Calculated properties

Q: What does r²SCAN give for InGa4ScN6 (space group Pmm2)?
A: The hole eff. mass (directional harmonic avg.) is 0.534 m0 and the alloy formation enthalpy from the Pmm2 parent compounds Ga5ScN6 and In5ScN6 is 14.12 meV per atom.

Q: What does SCAN+rVV10 give for Hf2SnSSe5 (space group Cm)?
A: The hole eff. mass (directional harmonic avg.) is 0.296 m0.

Task: estimate the N12 result for Sr2Sn3O8 (space group C2/m, #12) (remark: doubtful).
Answer: hole eff. mass (directional harmonic avg.) 5.666 m0

Q: What does r²SCAN give for InGaS2 (space group C2/c, #15)?
A: The hole eff. mass (directional harmonic avg.) is 0.624 m0, the Voigt–Reuss–Hill shear modulus is 10.54 GPa, the polycrystalline Young's modulus (Hill) is 27.29 GPa, the highest Γ-point phonon frequency of the simulation cell is 385.6 cm-1, the Poisson's ratio from the Hill-averaged bulk and shear moduli is 0.295 and the polycrystalline longitudinal sound velocity is 2.949 km s⁻¹.

Task: estimate the rVV10 result for Ga3TeSeS (space group Cm, #8).
Answer: hole eff. mass (directional harmonic avg.) 0.172 m0, Voigt–Reuss–Hill shear modulus 15.98 GPa, polycrystalline Young's modulus (Hill) 40.50 GPa and Poisson's ratio from the Hill-averaged bulk and shear moduli 0.267

Task: estimate the r²SCAN result for BeAg2SiTe3Se (space group P1, #1).
Answer: hole eff. mass (directional harmonic avg.) 0.275 m0, median optical transition energy 4.420 eV and alloy formation enthalpy from the I-4 parent compounds BeAg2SiTe4 and BeAg2SiSe4 10.2 meV per atom

Q: What does BEEF-vdW give for YAgTeS (space group Cmm2, #35) (remark: doubtful)?
A: The hole eff. mass (directional harmonic avg.) is 0.333 m0.

Task: estimate the LDA result for LiCdPSe4 (space group I-4, #82).
Answer: hole eff. mass (directional harmonic avg.) 0.805 m0

Q: What does r2SCAN+D3(BJ) give for a nanosheet of PbMn2Br6 (space group C2/m, #12) (layer count 2) (remark: doubtful)?
A: The hole eff. mass (directional harmonic avg.) is 0.870 m0.

Task: estimate the MGGAC result for Ga3NPAs (space group Imm2, #44).
Answer: hole eff. mass (directional harmonic avg.) 0.226 m0

Q: What does r²SCAN give for BaYNO (space group Pca21, #29) (remark: doubtful)?
A: The hole eff. mass (directional harmonic avg.) is 1.357 m0.

Task: estimate the r²SCAN result for MgLi2SiSe2S2 (space group C2, #5).
Answer: hole eff. mass (directional harmonic avg.) 1.357 m0, Voigt–Reuss–Hill shear modulus 19.06 GPa, polycrystalline Young's modulus (Hill) 49.73 GPa, highest Γ-point phonon frequency of the simulation cell 510.8 cm-1, alloy formation enthalpy from the I-42m parent compounds MgLi2SiS4 and MgLi2SiSe4 2.752 meV per atom and Poisson's ratio from the Hill-averaged bulk and shear moduli 0.305

Q: What does MS-PBEl give for SrHOBr (space group P63mc, #186)?
A: The hole eff. mass (directional harmonic avg.) is 1.441 m0.

Task: estimate the HSEsol result for LiTl2GaF6 (space group P-3m1, #164) (remark: doubtful).
Answer: hole eff. mass (directional harmonic avg.) 1.734 m0

Task: estimate the r²SCAN result for Cs2Ga2As2O (space group C2/m, #12) (remark: doubtful).
Answer: hole eff. mass (directional harmonic avg.) 1.605 m0

Q: What does PBEsol give for HfZrNi2GaSb (space group Fdd2, #43)?
A: The hole eff. mass (directional harmonic avg.) is 0.748 m0 and the alloy formation enthalpy from the I-42d parent compounds Zr2Ni2GaSb and Hf2Ni2GaSb is 0.293 meV per atom.

Q: What does rVV10 give for AcFBrI (space group R3m, #160) (remark: doubtful)?
A: The hole eff. mass (directional harmonic avg.) is 0.903 m0.

Task: estimate the PBEsol result for CsKIn2F6 (space group R3, #146).
Answer: hole eff. mass (directional harmonic avg.) 1.621 m0, Voigt–Reuss–Hill shear modulus 9.97 GPa, polycrystalline Young's modulus (Hill) 27.29 GPa, highest Γ-point phonon frequency of the simulation cell 449.4 cm-1, alloy formation enthalpy from the R-3 parent compounds KInF3 and CsInF3 7.525 meV per atom and Poisson's ratio from the Hill-averaged bulk and shear moduli 0.368

Q: What does r²SCAN give for NaSe (space group P63/mmc, #194)?
A: The hole eff. mass (directional harmonic avg.) is 0.689 m0, the Voigt–Reuss–Hill shear modulus is 14.06 GPa, the polycrystalline Young's modulus (Hill) is 35.58 GPa, the elastic stiffness constant C11 is 48.02 GPa, the elastic stiffness constant C12 is 22.31 GPa and the elastic stiffness constant C13 is 9.80 GPa.

Task: estimate the PBEsol result for K4NiPdTe4 (space group C2/m) (remark: doubtful).
Answer: hole eff. mass (directional harmonic avg.) 0.470 m0

Q: What does PBEsol give for BaHBr2 (space group P2/m, #10) (remark: doubtful)?
A: The hole eff. mass (directional harmonic avg.) is 0.877 m0.

Task: estimate the rSCAN result for HfGeO4 (space group P-421m, #113).
Answer: hole eff. mass (directional harmonic avg.) 1.933 m0

Q: What does HLE17 give for CsAuS2 (space group P4/mbm, #127) (remark: doubtful)?
A: The hole eff. mass (directional harmonic avg.) is 1.700 m0.

Q: What does OFR2 give for Li6Be3Si2Ge (space group Imm2, #44)?
A: The hole eff. mass (directional harmonic avg.) is 0.121 m0 and the alloy formation enthalpy from the F-43m parent compounds Li2BeSi and Li2BeGe is -0.134 meV per atom.

Q: What does WC give for KMgSbBr4Cl2 (space group C2, #5) (remark: doubtful)?
A: The hole eff. mass (directional harmonic avg.) is 3.150 m0.

Q: What does TM give for Sr4PSbI2 (space group P2/m, #10) (remark: doubtful)?
A: The hole eff. mass (directional harmonic avg.) is 0.579 m0.

Task: estimate the r²SCAN result for SrSbO2Cl (space group P21/m).
Answer: hole eff. mass (directional harmonic avg.) 1.400 m0

Q: What does PBEsol give for Lu6IrO12 (space group R-3, #148)?
A: The hole eff. mass (directional harmonic avg.) is 2.551 m0, the Voigt–Reuss–Hill shear modulus is 71.01 GPa, the polycrystalline Young's modulus (Hill) is 185.7 GPa, the elastic stiffness constant C11 is 250.1 GPa, the elastic stiffness constant C12 is 131.4 GPa and the elastic stiffness constant C13 is 103.6 GPa.

Q: What does rVV10 give for Sc2Bi2Sb2Te9 (space group Cm, #8) (remark: doubtful: differences from other cells or methods may come from unequal k-meshes, smearings or other settings)?
A: The hole eff. mass (directional harmonic avg.) is 0.252 m0.

Task: estimate the r2SCAN+rVV10 result for Zn5S2SeTe2 (space group I-4m2, #119).
Answer: hole eff. mass (directional harmonic avg.) 0.319 m0

Task: estimate the r²SCAN result for Al2Ga2PAs2Sb (space group P1).
Answer: hole eff. mass (directional harmonic avg.) 0.208 m0 and alloy formation enthalpy from the I-4 parent compounds Ga4PAs2Sb and Al4PAs2Sb 3.593 meV per atom

Q: What does r²SCAN give for MgSiPAs (space group I212121, #24)?
A: The hole eff. mass (directional harmonic avg.) is 0.318 m0.